With r²SCAN + T-matrix and Boltzmann transport, we obtain for Cl on As's site in zinc-blende GaAs in F-43m (charge +2, no free-carrier scattering, 1e20 defects/cm³) (remark: this method missed its lab check on dopants that give free carriers; the defect's scattering is probably a little low; rough, as a distortion around the defect is nearly unstable) a lattice thermal conductivity κL at 200 K of 25.7 W/(m K), a lattice thermal conductivity κL at 400 K of 15.7 W/(m K) and a lattice thermal conductivity κL at 600 K of 11.4 W/(m K).

Calculations on the reaction NMe2* → MeN=CH2* + H* (ligand's decomposition on a metal; following HNMe2 → NMe2* + H) on bare Rh(111) (0.99 nm² cell) with r²SCAN+rVV10 (remark: not checked against measurements; r2SCAN+rVV10's magnetism here may be an artefact) yield a reaction energy (ΔE_rxn) of -0.31 eV.

Calculations on substitutional Hf on the Si site at the (5,3) triple Shockley stacking fault on the (0001) plane in silicon carbide in P6_3mc (4H polytype, Zhdanov stacking sequence running towards the silicon face, in the 0 charge state) with r²SCAN (VASP) yield a relaxation volume far from the fault of 10.1 Å^3.

Calculations on the reaction OH(surface) + HCl(g) → Cl(surface) + H2O(g) on (2×1)-reconstructed Si(100) with OH/H-capped dimers (one of each per dimer, every OH on the same side of the row) after OH→Cl exchange of 1.7 per nm² (surface unit cell of 1.18 nm²) with rev-vdW-DF2//r²SCAN+rVV10 (remark: r2SCAN+rVV10 missed its lab check on metals) yield a mean energy of reaction for building up this coverage from zero of -0.23 eV and an average reaction energy from 0.8 per nm² to this coverage of -0.24 eV.